Simulation summary

Ca4Nd4Cu3Al2O16 (space group I4/mmm) | r2SCAN meta-GGA (remark: 4f levels left out) | calculated band gap 0.35 eV
tetragonal CaSc2Rh3(001) surface (space group #123) | r2SCAN meta-GGA | surface energy 1.19 J/m2
orthorhombic SrMnO2(320) surface (space group #33) | r2SCAN meta-GGA | surface energy 0.79 J/m2
monoclinic Cs3Ag3Bi2 (space group #12) | r2SCAN meta-GGA | formation energy -0.31 eV/atom